Calculated properties

formula, symmetry, case, functional, remark, result
monoclinic NaO4PZn, P21/c, magnesium at the sodium position (Mg_Na), r2SCAN with HSE06 band edges, further charges may be stable, number of singly occupied orbitals in the +1 charge state 0.00; number of singly occupied orbitals in the 0 charge state 1
rhombohedral Cd4SeTe3, R3m, selenium vacancy (V_Se), DD-RSH-CAM, further charges may be stable, trap level E_t − E_v (+2/0) 1.03 eV; trap depth E_c − E_t (+2/0) 0.54 eV